Calculated properties

1. CdTe (F-43m), extrinsic stacking fault on (111): DFT (r2SCAN) (remark: not checked against measurements) fault energy per unit area 9.2 mJ/m², unrelaxed fault energy 9.4 mJ/m²
2. cubic silicon (No. 227), intrinsic SF on (111), in a short supercell: PBEsol on r2SCAN geometries (remark: the same calculation in r2SCAN missed its lab check on alloys) fault energy per unit area 34.7 mJ/m²
3. ZnTe (F-43m), coherent twin boundary on (111), a rotation twin, under 2% tensile biaxial strain in the plane: HSE06 on r2SCAN geometries (remark: not checked against measurements) fault energy per unit area 11.5 mJ/m²
4. cubic carbon (No. 227), intrinsic SF on (111), with 2×10²⁰ free electrons per cm³: HSE06 on r2SCAN geometries (remark: not checked against measurements) fault energy per unit area 323 mJ/m²
5. Au (Fm-3m), extrinsic stacking fault on (111): RPBE on r2SCAN geometries (remark: not checked against measurements) fault energy per unit area 25.6 mJ/m²
6. AlAs (F-43m), twin lamella three spacings thick on (111), both faces together: LDA on r2SCAN geometries (remark: not checked against measurements) fault energy per unit area 15.3 mJ/m²
7. cubic lead telluride (No. 225), (111) coherent twin boundary with an anion twin plane: DFT (r2SCAN) (remark: not checked against measurements) fault energy per unit area 68.5 mJ/m²
8. AlN (P63mc), inversion domain boundary of the type IDB* on (10-10), under 3% tensile strain along the plane's normal, counting the work against that constant stress: LDA on r2SCAN geometries (remark: not checked against measurements) fault energy per unit area 223 mJ/m²
9. cubic silver (No. 225), intrinsic SF on (111): PBEsol on r2SCAN geometries fault energy per unit area 25.1 mJ/m²
10. cubic boron nitride (No. 216), antiphase boundary with (110) as its boundary plane, after sliding sideways from the ideal structure, with 10×10²⁰ free holes per cm³: HSE06 on r2SCAN geometries (remark: not checked against measurements; the cell has little or no gap) fault energy per unit area 5660 mJ/m²
11. CdS (P63mc), I2 stacking fault on (0001), under 3% compressive strain along the plane's normal, counting the work against that constant stress: PBEsol on r2SCAN geometries (remark: not checked against measurements) fault energy per unit area 10.0 mJ/m²
12. cubic gallium phosphide (No. 216), intrinsic SF on (111), under 3% compressive strain along the plane's normal, counting the work against that constant stress: LDA on r2SCAN geometries (remark: not checked against measurements) fault energy per unit area 63.2 mJ/m²
13. cubic silicon carbide (No. 216), extrinsic SF on (111): PBEsol on r2SCAN geometries (remark: not checked against measurements) fault energy per unit area -23.4 mJ/m²
14. the I2 stacking fault on (0001) in a random hcp Ti0.833Al0.167 alloy, without segregation: DFT (r2SCAN) (remark: this method missed its lab check; a lower, probably false magnetic state was set aside; this method probably overstates the magnetism) fault energy 144 mJ/m²
15. hexagonal rhenium (No. 194), I2 stacking fault on (0001), under 3% compressive strain along the plane's normal, counting the work against that constant stress: LDA on r2SCAN geometries (remark: not checked against measurements) fault energy per unit area 259 mJ/m²
16. the intrinsic stacking fault on (111) in a random fcc Au0.917In0.083 alloy, without segregation: RPBE on r2SCAN geometries (remark: the same calculation in r2SCAN missed its lab check) fault energy -3.3 mJ/m²
17. cubic indium phosphide (No. 216), (111) coherent twin boundary, a rotation twin, with 2×10²⁰ free electrons per cm³: LDA on r2SCAN geometries (remark: not checked against measurements) fault energy per unit area 11.3 mJ/m²
18. I2 stacking fault on the (0001) plane of a chemically disordered hcp Ru₀.₅Re₀.₅ alloy, without segregation: RPBE on r2SCAN geometries (remark: the same calculation in r2SCAN missed its lab check) fault energy 487 mJ/m²
19. ZnO (P63mc), I2 stacking fault on (0001), with 10×10²⁰ free holes per cm³: LDA on r2SCAN geometries (remark: not checked against measurements) fault energy per unit area 50.7 mJ/m²
20. hexagonal beryllium (No. 194), extrinsic SF on (0001): LDA on r2SCAN geometries (remark: not checked against measurements) fault energy per unit area 780 mJ/m²
21. Ir (Fm-3m), twin lamella three spacings thick on (111), both faces together: LDA on r2SCAN geometries (remark: not checked against measurements) fault energy per unit area 361 mJ/m²
22. (111) intrinsic stacking fault in a random fcc Ag₀.₇₅Au₀.₂₅ alloy, without segregation: PBEsol on r2SCAN geometries (remark: the same calculation in r2SCAN missed its lab check) fault energy 26.8 mJ/m²
23. hexagonal titanium (No. 194), I2 stacking fault on (0001): LDA on r2SCAN geometries (remark: not checked against measurements) fault energy per unit area 334 mJ/m²
24. cubic zinc sulphide (No. 216), three-layer twin on (111), both faces together: HSE06 on r2SCAN geometries (remark: not checked against measurements) fault energy per unit area 5.0 mJ/m²